Task: estimate the r2SCAN result for RuCu₄Al₅ (P4/m, No. 83).
Answer: room-temperature resistivity 11.9 uOhm cm

Task: estimate the PBEsol result for D022 tantalum trialuminide (remark: doubtful).
Answer: room-temperature resistivity 24.4 uOhm cm
Experimentally, it has a resistivity of 141.9 μΩ cm.

Q: What does PBEsol give for Mg₄RhNi (I422, No. 97)?
A: The room-temperature resistivity is 7.5 uOhm cm.

Task: estimate the PBEsol result for Mo₂W₇ (P3̄m1, No. 164).
Answer: room-temperature resistivity 6.0 uOhm cm

Task: estimate the r2SCAN result for HfTaAu (P4/nmm, No. 129).
Answer: room-temperature resistivity 34.8 uOhm cm

Q: What does PBEsol give for SrRu₂As₂ (I4/mmm, No. 139)?
A: The room-temperature resistivity is 37.6 uOhm cm.

Task: estimate the r2SCAN result for SrCd₂Al₃ (P6/mmm, No. 191).
Answer: room-temperature resistivity 17.0 uOhm cm

Task: estimate the PBEsol result for ZrTaIr₂ (Pm, No. 6).
Answer: room-temperature resistivity 29.3 uOhm cm

Q: What does PBEsol give for Zr₄BN₃ (Pm3̄m, No. 221)?
A: The room-temperature resistivity is 20.8 uOhm cm.

Q: What does r2SCAN give for Ga2NAs (P3m1) (+1% biaxial strain in the (0001) plane)?
A: The room-temperature resistivity is 51.7 uOhm cm.

Task: estimate the PBEsol result for ScLiGa₂ (R3̄m, No. 166) (same cell size and shape as ScCuGa₂).
Answer: room-temperature resistivity 23.4 uOhm cm

Task: estimate the PBEsol result for SrMgZn₂Ga₂ (P3̄m1, No. 164).
Answer: room-temperature resistivity 19.2 uOhm cm

Q: What does PBEsol give for Pt₂Ag (I4/mmm, No. 139)?
A: The room-temperature resistivity is 15.1 uOhm cm.

Q: What does r2SCAN give for SrYZn (P4/nmm, No. 129) (remark: doubtful)?
A: The room-temperature resistivity is 127.6 uOhm cm.

Q: What does PBEsol give for TaRhNiCu (I4̄m2, No. 119)?
A: The room-temperature resistivity is 11.7 uOhm cm.

Task: estimate the PBEsol result for TiZr2Pt (Ama2) (on the lattice of TiNb2Pt).
Answer: room-temperature resistivity 48.1 uOhm cm